Simulation summary

[DFT (PBE)] AgGaSSe, sheet: lowest zone-centre optic mode frequency (negative when imaginary) = 22.34 1/cm
[DFT (PBE)] Sb₂Se₂Te, sheet, in-plane strain: +3%, biaxial: lowest zone-centre optic mode frequency (negative when imaginary) = 39.13 1/cm
[DFT (PBEsol)] Li₂InSn [Fm3̄m], at 6 GPa: lowest zone-centre optic mode frequency (negative when imaginary) = 105.2 1/cm
[PET-OMat-S (machine-learned potential)] Sc₂ZnPb [P4/mmm], uniaxial ε_[100] = +4.5%, ε⊥ = 0: lowest zone-centre optic mode frequency (negative when imaginary) = 71.85 1/cm
[DFT (PBE)] zinc-blende AlP [F-43m], -1.2% biaxial strain in the (110) plane: lowest zone-centre optic mode frequency (negative when imaginary) = 433.8 1/cm
[PBE+D3(BJ)] AuScCl₄ [C2/m], at 3 GPa: lowest zone-centre optic mode frequency (negative when imaginary) = -65.82 1/cm
[PET-OMat-S (machine-learned potential)] Pt3Li3ZnSn [Pmm2]: lowest zone-centre optic mode frequency (negative when imaginary) = 62.25 1/cm
[PET-OMat-S (machine-learned potential)] TaNbSb₂ [Imm2]: lowest zone-centre optic mode frequency (negative when imaginary) = 102.7 1/cm
[DFT (PBE)] Ga₃AsSb₂ [Imm2]: lowest zone-centre optic mode frequency (negative when imaginary) = 55.50 1/cm
[DFT (PBEsol)] CSi₃O₈ [Cmmm]: lowest zone-centre optic mode frequency (negative when imaginary) = -652.9 1/cm, average electronic part of the relative permittivity = 4.259
[CHGNet 0.3.0 (machine-learned potential)] NiCu3 [Pm-3m]: lowest zone-centre optic mode frequency (negative when imaginary) = 133.4 1/cm
[PET-OMat-S (machine-learned potential)] CdZnS2 [R3m], -1.5% biaxial strain in the (10-10) plane: lowest zone-centre optic mode frequency (negative when imaginary) = 51.82 1/cm
[PET-OMat-S (machine-learned potential)] cubic RuTe₂: lowest zone-centre optic mode frequency (negative when imaginary) = 92.33 1/cm
[PET-OMat-S (machine-learned potential)] PtRu₅ [Pmmm]: lowest zone-centre optic mode frequency (negative when imaginary) = 103.2 1/cm
[MACE-MPA-0 (machine-learned potential)] CuMgO₂ [P6̄m2]: lowest zone-centre optic mode frequency (negative when imaginary) = 172.1 1/cm
[DFT (PBE)] Li2AgSb [Cmcm], +2.4% biaxial strain in the (001) plane, other dimensions held: lowest zone-centre optic mode frequency (negative when imaginary) = 25.30 1/cm
[MACE-MPA-0 (machine-learned potential)] LaGdV₂O₈ [I4̄m2]: lowest zone-centre optic mode frequency (negative when imaginary) = 104.4 1/cm
[PBE+D3(BJ)] CdI2-type HfS₂, +3.38% [11̄00]/[112̄0] shear strain: lowest zone-centre optic mode frequency (negative when imaginary) = 146.6 1/cm
[DFT (PBE)] MgZnSe₂ [P3m1], uniaxial ε_[112̄0] = +2.25%, ε⊥ = 0: lowest zone-centre optic mode frequency (negative when imaginary) = 54.71 1/cm, average electronic part of the relative permittivity = 5.912, directionally averaged long-wavelength refractive index = 2.431
[SevenNet-l3i5 (machine-learned potential)] MnNi₂ [I4/mmm] (remark: not the ground state): lowest zone-centre optic mode frequency (negative when imaginary) = 179.3 1/cm
[DFT (PBEsol)] GeSi₃ [P3m1]: lowest zone-centre optic mode frequency (negative when imaginary) = 82.61 1/cm
[DFT (PBEsol)] Cd₂Ge [Fm3̄m]: lowest zone-centre optic mode frequency (negative when imaginary) = 96.87 1/cm
[DFT (PBE)] cubic BaTiO₃ [Pm3̄m], uniaxial [110] strain of -0.8%: lowest zone-centre optic mode frequency (negative when imaginary) = -254.8 1/cm
[r2SCAN meta-GGA] Sc₃AlGaN₅ [Imm2]: lowest zone-centre optic mode frequency (negative when imaginary) = -82.56 1/cm, average electronic part of the relative permittivity = 7.997, directionally averaged long-wavelength refractive index = 2.828
[CHGNet 0.3.0+D3(BJ) (machine-learned potential)] ZrMoO₅ [Pm]: lowest zone-centre optic mode frequency (negative when imaginary) = -169.5 1/cm
[DFT (PBEsol)] HfZrO4 [P-4m2], +2.4% uniaxial strain along [001]: lowest zone-centre optic mode frequency (negative when imaginary) = 78.85 1/cm, average electronic part of the relative permittivity = 5.311
[DFT (PBEsol)] D022 NbAl3 [I4/mmm], +0.75% biaxial strain in the (001) plane: lowest zone-centre optic mode frequency (negative when imaginary) = 172.7 1/cm
[DFT (PBE)] InAlN₂ [R3̄m]: lowest zone-centre optic mode frequency (negative when imaginary) = 176.5 1/cm, average electronic part of the relative permittivity = 7.579
[MACE-MPA-0 (machine-learned potential)] Y2RhZn [P4/mmm], -3% biaxial strain in the (001) plane: lowest zone-centre optic mode frequency (negative when imaginary) = 85.93 1/cm
[DFT (PBEsol)] RuBr3, sheet: lowest zone-centre optic mode frequency (negative when imaginary) = 64.41 1/cm
[DFT (PBEsol)] B₄P₂AsSb [Pmm2], uniaxial ε_[001] = +2%, ε⊥ = 0: lowest zone-centre optic mode frequency (negative when imaginary) = 132.3 1/cm
[SevenNet-0 (machine-learned potential)] CuNi₃Al₄ [P4/mmm]: lowest zone-centre optic mode frequency (negative when imaginary) = 56.32 1/cm